DFT results

## Cd2HgZnS4 in P3m1
PBE results
mean electron mass: 0.09 electron masses

## HgV2P4O14 in P-1
PBE+U results
net moment: 0.19 μB per atom

## MgTiO3 in C2/c
PBEsol results
energy of formation: -2.99 eV per atom
lab value: MgTiO3 (R-3): formation enthalpy = -1576.2 kJ/mol

## W2MoSi6 in Fmmm
r2SCAN results
remark: doubtful
density of states within about 0.2 eV of the Fermi level: 0.072 states/eV per atom

## LiCoTaO4 in P4322
PBE+U results
theoretical gap between filled and empty bands at the mesh's k-points, which can be wider than the band gap (0 if under 0.1 eV): 3.05 eV

## Ni in Fm-3m, +2.4% biaxial strain in the (111) plane, other dimensions held
PBE results
mean distance to the nearest neighbour: 2.507 Å
shortest distance from Ni to its first shell of neighbours: 2.507 Å
longest distance from Ni to its first shell of neighbours: 2.546 Å

## Pb4S3Se in R-3m, -0.8% uniaxial strain along [0001]
PET-MAD-S 1.6 (machine-learned potential) results
remark: without LO-TO splitting
top optical phonon: 237 cm⁻¹

## Pb2SnTiO6 in Pmm2, +1.6% biaxial strain in the (001) plane, other dimensions held
LDA results
theoretical band gap: 1.56 eV

## TiSiO4 in C2
PBE results
volume: 20.9 Å³ per atom

## Cs2Au2Br5Cl in Fmm2, -1.5% biaxial strain in the (001) plane
PBE results
energy relative to the unstrained cell: 1.321 meV/atom
mean in-plane stress, positive in tension: -0.363 GPa

## CdCu in P4mm
PW91 results
density of states within about 0.2 eV of the Fermi level: 0.282 states/eV per atom

## HfSi2O6 in C222, on the lattice of TiSi2O6
PBE results
remark: doubtful
hole mass (harmonic mean over directions): 1.742 m_e